At the DFT-PBEsol level, neutral La on the Pd site (La_{Pd}) in tetragonal La2PdCuSb4 (P-4m2) (supercell of 32 atoms) shows a mean radial displacement of the defect's first coordination shell (positive outward) of 0.280 angstrom and a greatest distance moved by any host atom of 0.705 angstrom. At the PBE+D3(BJ) level, neutral S on the Sn site (S_{Sn}) (site 1 of 2) in trigonal TiSn2S3Se3 (P3m1) (supercell of 36 atoms) shows a mean radial displacement of the defect's first coordination shell (positive outward) of -0.085 angstrom and a greatest distance moved by any host atom of 0.095 angstrom. According to DFT-PBE, a neutral Ti vacancy (site 2 of 3) in Ti3NbAl2C2 (P3m1) (32-atom cell) has a mean radial displacement of the defect's first coordination shell (positive outward) of 0.084 angstrom and a greatest distance moved by any host atom of 0.084 angstrom. At the DFT (r2SCAN) level, a neutral Zn vacancy defect (Vac_{Zn}) in cubic potassium zinc fluoride (supercell of 35 atoms) shows a mean radial displacement of the defect's first coordination shell (positive outward) of 0.207 angstrom and a greatest distance moved by any host atom of 0.233 angstrom. At the DFT-PBE level, a neutral Y vacancy defect (Vac_{Y}) in tetragonal YNi2Ge2 (I4/mmm) (supercell of 25 atoms) shows a mean radial displacement of the defect's first coordination shell (positive outward) of 0.004 angstrom and a greatest distance moved by any host atom of 0.067 angstrom. At the DFT-PBE level, a neutral Ti vacancy defect (Vac_{Ti}) in tetragonal Ba2TiO4 (barium orthotitanate) (I4/mmm) (supercell of 35 atoms) shows a mean radial displacement of the defect's first coordination shell (positive outward) of 0.266 angstrom and a greatest distance moved by any host atom of 0.456 angstrom. According to DFT-PBEsol, a neutral Cr vacancy in Mo3CrN4 (P-3m1) (32-atom cell) has a mean radial displacement of the defect's first coordination shell (positive outward) of 0.044 angstrom and a greatest distance moved by any host atom of 0.083 angstrom. According to DFT-PBE, a neutral Ta vacancy defect (Vac_{Ta}) in tetragonal ScSi2TaO8 (I-4m2) (supercell of 48 atoms) has a mean radial displacement of the defect's first coordination shell (positive outward) of 0.200 angstrom and a greatest distance moved by any host atom of 0.325 angstrom.